## Cu2 Ge1 O3 (space group Cc)
LDA results
remark: doubtful: it includes the strain energy of another functional's geometry
energy of formation: -1.07 eV per atom

## Au1 Co4 Sc1 (space group F-43m)
r²SCAN+rVV10 results
theoretical band gap: 0.00 eV

## Co1 Pd1 Si1 (space group F-43m), on the lattice of IrPdSi
SOGGA results
net moment: 0.01 μB per atom

## BeCd3Te4 (space group I-42m)
PBEsol results
theoretical band gap: 1.17 eV

## Ag1 Cd3 (space group Cmmm)
LDA results
remark: without LO-TO splitting
top optical phonon: 180 cm⁻¹

## Au1 In1 Ti1 Zn1 (space group F-43m)
SCAN+rVV10 results
density of states within about 0.2 eV of the Fermi level: 0.672 states/eV per atom
mean Fermi velocity: 2.984 10⁵ m/s

## Cr1 K2 O2 (space group P-3m1)
MACE-MPA-0 (machine-learned potential) results
remark: without LO-TO splitting
top optical phonon: 538 cm⁻¹

## Pt1 Si3 Sr1 (space group I4mm)
rev-vdW-DF2 results
density of states within about 0.2 eV of the Fermi level: 0.309 states/eV per atom

## Br6 Cd1 Cs1 Y1 (space group P312)
PBEsol results
bulk modulus: 12 GPa

## CrCoPd2 (space group P4/mmm)
HSE06 results
remark: doubtful: it relaxed to a cell whose proportions differ from the given one's by over 8%
lowest optical phonon at the zone centre (negative if imaginary): 105.6 cm⁻¹

## Cd1 Cs1 I6 Y1 (space group P312)
r2SCAN results
energy of formation: -1.53 eV per atom

## Sc2 Se3 (space group R-3c)
LDA results
bulk modulus: 77 GPa

## FeRh2In (space group P4/mmm), at 12 GPa
r2SCAN results
volume: 14.1 Å³ per atom

## As3 Au4 Ca4 P1 (space group Cm)
PET-OMat-S+D3(BJ) (machine-learned potential) results
volume: 21.2 Å³ per atom

## Hf1 O7 Si2 Sn1 (space group C2)
HSE06 results
theoretical band gap: 4.18 eV

## Ga1 Mg1 Zn1 (space group P6_3/mmc)
HSE06 results
theoretical band gap: 0.00 eV